HSE06 predicts that an Y<sub>2</sub>TeSe(110) slab (space group P4mm) (5.8 Å film) has a WF of 3.16 eV. LDA predicts that a CuAgMg<sub>4</sub>(100) slab (space group I422) (6.5 Å film) has a WF of 3.50 eV. vdW-DF3-opt1 gives the (110) surface of BaZn (space group Pm-3m) (22.6 Å film) a WF of 2.74 eV. HSE06 gives a (100) film of Mg6AuGa (about 7 Å thick ({110} on the underlying tetragonal axes), with Cd for the outermost Mg) a WF of 4.11 eV. HSE03 gives a thin (11-20)-oriented layer of SnTa<sub>4</sub>C<sub>2</sub>P (about 8 Å thick (on the ordered crystal's own axes), with Al for the outermost Sn) a WF of 4.09 eV. r2SCAN+SOC predicts that a Cu<sub>2</sub>Pt<sub>3</sub>(10-10) slab (space group P-3m1) (4.7 Å film) has a WF of 5.23 eV. PBEsol predicts that an Ir<sub>3</sub>Si(101) slab (space group I4/mcm) (10.9 Å film) has a WF of 5.16 eV. HSE06 predicts that a ZnSr<sub>4</sub>Ba(110) slab (space group P4/mmm) (8.5 Å film) has a WF of 2.55 eV. TM predicts that a FeCrSi(110) slab (space group F-43m) (9.4 Å film) has a WF of 4.67 eV. WC gives a thin (10-10)-oriented layer of Pd<sub>5</sub>Mo (about 8 Å thick ({11-20} on the underlying hexagonal axes), with Ni for the outermost Pd) a WF of 4.51 eV. HSE06 predicts that a TiZr<sub>2</sub>N(10-10) slab (space group P6<sub>3</sub>/mmc) (11.0 Å film) has a WF of 3.36 eV. r²SCAN predicts that an atomically thin sheet of VInCGe (remark: doubtful) has a WF of 3.84 eV.